{"formula": "MnP-type FeP", "case": "under biaxial strain of +1% in the (001) plane", "measured": "unstrained FeP (Pnma): ordered moment 0.46 μB (for Fe, 4.2 K, Fe I site)", "xc": "GGA-PBEsol", "remark": "not the ground state", "density of states within about 0.2 eV of the Fermi level [states/eV per atom]": 0.481, "spin polarisation near the Fermi level [%]": -46.32, "largest spin moment on one atom [μB]": 0.399, "energy relative to the unstrained cell [meV/atom]": 2.909, "mean in-plane stress, positive in tension [GPa]": 4.066}
{"formula": "cubic SrRuO3", "sg": "Pm-3m", "measured": "SrRuO3 (perovskite, Pnma): ordered moment 1.4 μB (for Ru, neutron diffraction)", "xc": "LDA", "density of states within about 0.2 eV of the Fermi level [states/eV per atom]": 0.729, "spin polarisation near the Fermi level [%]": 10.87, "largest spin moment on one atom [μB]": 0.744}
{"formula": "TiMoSi2", "sg": "Pmm2", "xc": "LDA", "density of states within about 0.2 eV of the Fermi level [states/eV per atom]": 0.461, "mean Fermi velocity [10⁵ m/s]": 5.183}
{"formula": "TeSe3", "sg": "P4/mmm", "case": "+1.6% axial strain along [001] at fixed cross-section", "xc": "LDA", "density of states within about 0.2 eV of the Fermi level [states/eV per atom]": 0.504, "uniaxial stress, positive in tension [GPa]": 2.015}
{"formula": "MnFePd3Ni3", "sg": "P4mm", "xc": "GGA-PBE", "density of states within about 0.2 eV of the Fermi level [states/eV per atom]": 0.681, "spin polarisation near the Fermi level [%]": -38.04, "largest spin moment on one atom [μB]": 3.680}
{"formula": "Ti2AlC MAX phase", "xc": "WC", "density of states within about 0.2 eV of the Fermi level [states/eV per atom]": 0.357}
{"formula": "Cu3Au-type TiPt3", "xc": "TPSS", "remark": "doubtful", "density of states within about 0.2 eV of the Fermi level [states/eV per atom]": 0.380}
{"formula": "InSnTe2", "sg": "P4/mmm", "xc": "r²SCAN", "density of states within about 0.2 eV of the Fermi level [states/eV per atom]": 0.392, "mean Fermi velocity [10⁵ m/s]": 6.329}
{"formula": "HfAu2", "sg": "I4/mmm", "case": "at 8 GPa", "xc": "GGA-PBEsol", "density of states within about 0.2 eV of the Fermi level [states/eV per atom]": 0.449, "mean Fermi velocity [10⁵ m/s]": 3.053}
{"formula": "Pd6SiGe2", "sg": "P3", "case": "under biaxial strain of +1.6% in the (0001) plane", "xc": "LDA", "density of states within about 0.2 eV of the Fermi level [states/eV per atom]": 0.225}
{"formula": "SrAg4AsSb", "sg": "R3m", "case": "-0.8% axial strain in the [0001] direction", "xc": "PBE+D4", "density of states within about 0.2 eV of the Fermi level [states/eV per atom]": 0.141, "energy relative to the unstrained cell [meV/atom]": 0.285, "uniaxial stress, positive in tension [GPa]": -0.578}
{"formula": "TiMoSi4", "sg": "Amm2", "xc": "GGA-PBEsol", "density of states within about 0.2 eV of the Fermi level [states/eV per atom]": 0.613}
{"formula": "ordered Sn0.625Ge0.375", "sg": "P-43m", "xc": "optB86b-vdW", "density of states within about 0.2 eV of the Fermi level [states/eV per atom]": 0.061}
{"formula": "ordered Hf0.5Ti0.5Se2", "case": "free-standing 2D crystal", "xc": "revPBE", "remark": "doubtful", "density of states within about 0.2 eV of the Fermi level [states/eV per atom]": 0.137}
{"formula": "V2CN", "sg": "P4/mmm", "case": "P = 8 GPa", "xc": "GGA-PBEsol", "density of states within about 0.2 eV of the Fermi level [states/eV per atom]": 0.610, "mean Fermi velocity [10⁵ m/s]": 4.803}
{"formula": "Co3NiSiPb", "sg": "P3m1", "xc": "GGA-PBEsol", "density of states within about 0.2 eV of the Fermi level [states/eV per atom]": 1.198, "spin polarisation near the Fermi level [%]": -45.03, "largest spin moment on one atom [μB]": 0.882}